Simulation summary

We ran GGA-PBEsol on Ti5MoSb2 in P-4m2 and found that its near-Fermi-level density of states (DOS, window half-width ≈ 0.2 eV) is 1.470 states/eV per atom, its polycrystalline shear modulus in the Voigt-Reuss-Hill approximation is 36.72 GPa, its isotropic Young's modulus in the Voigt–Reuss–Hill (VRH) scheme is 101.7 GPa, its second-order elastic constant C11 is 219.0 GPa, its second-order elastic constant C12 is 119.3 GPa and its second-order elastic constant C13 is 97.34 GPa.